Task: estimate the r2SCAN+rVV10 result for the etch step *Hf + *OH + HI(g) → *Hf-I + H2O(g) (HI turning OH into H2O) on hydroxylated ($\bar{1}$11) facet of monoclinic HfO$_{2}$ carrying 2.3 terminal OH per nm², 2.3 bridging OH per nm² and 2.3 H$_{2}$O per nm² (surface unit cell of 1.31 nm²).
Answer: Hf-I distance of the newly formed bond in the product 3.05 Å